r2SCAN+D4 run on RbMgCl3 [Pm-3m], +1% biaxial strain in the (110) plane finished: total energy per atom referenced to zero strain = 1.135 meV per atom, average in-plane stress (σxx + σyy)/2 (tensile > 0) = 0.721 GPa
PET-OMat-S (machine-learned potential) run on β-Mg₂O₇P₂ [#12] finished: lowest optical phonon frequency at Γ (imaginary shown as negative) = 55.74 cm-1
MS-PBEl run on ordered InP₀.₂As₀.₄Sb₀.₄ [#12] (remark: doubtful: it includes the strain energy of another functional's geometry) finished: formation energy from the elements = 0.0 eV per atom
DFT (PBEsol) run on LuScIn [P4/nmm], on the lattice of LaScIn (remark: doubtful) finished: ρ(300 K) = 203 μΩ cm
PET-OMat-S (machine-learned potential) run on AgCNTe [#58] (remark: without LO-TO splitting) finished: top zone-centre optical mode = 2169 cm-1
optB88-vdW run on MgBi2O6 [P42/mnm], +1% uniaxial strain along [001] (remark: doubtful: the k-points may have missed a band edge, or a crossing of bands) finished: computed VBM–CBM gap = 0.2 eV [observed: MgBi2O6 (P42/mnm): band gap = 1.8 eV (approximate, n-type conducting)]
DFT (r2SCAN) run on Co₃NiPdPt [#160] finished: DOS near EF (about ±0.4 eV) = 0.932 states/eV per atom, spin polarization near EF = -71.66 %, maximum phonon frequency at Γ (simulation cell) = 405.9 cm-1, maximum site-projected spin moment = 2.077 μ_B
DFT-LDA run on CaCd₂O₄Rb₂ [#12] (remark: without LO-TO splitting) finished: top zone-centre optical mode = 524 cm-1
hybrid DFT (HSE06) run on Nb₄VZn [#38] finished: computed VBM–CBM gap = 0.0 eV
optB88-vdW run on I₄Rb₂Se [#139] finished: computed VBM–CBM gap = 1.3 eV
GAM run on ordered Zr₀.₅Hf₀.₅V₂ [#216] finished: volume per atom = 17 Å3/atom
hybrid DFT (HSE06) run on KMg4Sb3 [R-3m], +2% biaxial strain in the (0001) plane finished: volume per atom = 31 Å3/atom
DFT (r2SCAN) run on HgBiP [R3m] (remark: doubtful: it relaxed to a cell whose proportions differ from the given one's by over 8%) finished: formation energy from the elements = 0.1 eV per atom
DFT (r2SCAN) run on NiSnZr₄ [#97] finished: density = 7.236 g/cm^3, mean nearest-neighbor separation = 2.820 Å, unit-cell parameter a = 6.907 Å, lattice parameter c = 5.218 Å, ⟨d⟩ from the Sn site to its 10 NNs = 2.862 Å
DFT-LDA run on alpha-Ca, under uniaxial strain of -1.5% in the [111] direction finished: computed VBM–CBM gap = 0.0 eV [observed: unstrained Ca (fcc, Fm-3m): band gap = 0 eV (a metal, no gap)]
DFT (PBEsol) run on CdInPSe [#160] finished: bulk modulus K = 60 GPa
DFT-LDA run on Al₂La₂Se [#166] finished: volume per atom = 25 Å3/atom
r2SCAN-L run on STi₂ [#164] finished: DOS near EF (about ±0.2 eV) = 0.445 states/eV per atom, average vF = 2.366 10⁵ m/s
MACE-MPA-0 (machine-learned potential) run on AsHfNbP [#187] finished: single-crystal elastic constant C44 = 128.7 GPa, Voigt-Reuss-Hill Poisson ratio ν_VRH = 0.268, aggregate compressional wave velocity VP = 5.390 km/s, transverse sound velocity vt of the polycrystalline aggregate = 3.037 km/s, θD from elastic constants = 384.5 K
DFT (PBEsol) run on Ca₂S₄Th [#65], under uniaxial strain of -1.5% in the [001] direction finished: low-frequency dielectric constant = 12
DFT (PBEsol) run on C₂InTi₄Zn [#187] finished: single-crystal elastic constant C33 = 240.7 GPa, single-crystal elastic constant C44 = 45.01 GPa, Voigt-Reuss-Hill Poisson ratio ν_VRH = 0.266, aggregate compressional wave velocity VP = 6.337 km/s, transverse sound velocity vt of the polycrystalline aggregate = 3.578 km/s, θD from elastic constants = 490.9 K
DFT (r2SCAN) run on SSbSc₂ [#166] finished: ρ(300 K) = 40 μΩ cm
DFT (r2SCAN) run on Si₆TaTi₂ [#21] finished: density = 5.820 g/cm^3, mean nearest-neighbor separation = 2.557 Å, unit-cell parameter a = 4.737 Å, b lattice parameter = 8.171 Å, lattice parameter c = 6.563 Å, ⟨d⟩ from the Ta site to its 10 NNs = 2.685 Å
hybrid DFT (HSE06) run on ordered Ga₀.₇₅Al₀.₂₅As₀.₂₅Sb₀.₇₅ [#25], under biaxial strain of +2.4% in the (100) plane, other dimensions fixed finished: computed VBM–CBM gap = 0.5 eV
SevenNet-l3i5+D3(BJ) (machine-learned potential) run on LaHBrI [R3m] (remark: without LO-TO splitting) finished: top zone-centre optical mode = 983 cm-1
HSE12 run on MnNb₂Ru [#225] finished: Voigt-Reuss-Hill Poisson ratio ν_VRH = 0.296, aggregate compressional wave velocity VP = 6.567 km/s, transverse sound velocity vt of the polycrystalline aggregate = 3.535 km/s, θD from elastic constants = 477.5 K
DFT (r2SCAN) run on As₆BaCa₈ [#148] finished: ⟨ε∞⟩ = 6.710, zero-frequency electronic refractive index (directional average) = 2.590
DFT (PBEsol) run on Br₄LiNaSr [#8] finished: formation energy from the elements = -1.9 eV per atom
PBEsol+DMFT run on AuPtRuV [#47] finished: max. long-lived d moment (PM state) = 0.737 μ_B, maximum short-time (τ = 0) d-shell moment = 2.003 μ_B, quasiparticle mass renormalisation = 1.536
PET-MAD-S 1.6 (machine-learned potential) run on NbO₄Y [#141] finished: single-crystal elastic constant C44 = 34.39 GPa, maximum phonon frequency at Γ (simulation cell) = 890.7 cm-1, Voigt-Reuss-Hill Poisson ratio ν_VRH = 0.345, aggregate compressional wave velocity VP = 6.411 km/s, transverse sound velocity vt of the polycrystalline aggregate = 3.118 km/s, θD from elastic constants = 427.2 K
DFT (r2SCAN) run on Rb2BiSbO4 [C2], +3% uniaxial strain along [100], other dimensions held (remark: without LO-TO splitting) finished: top zone-centre optical mode = 608 cm-1
r2SCAN+rVV10 run on SiP [R-3m], +1% biaxial strain in the (0001) plane finished: total energy per atom referenced to zero strain = 2.685 meV per atom, average in-plane stress (σxx + σyy)/2 (tensile > 0) = 2.091 GPa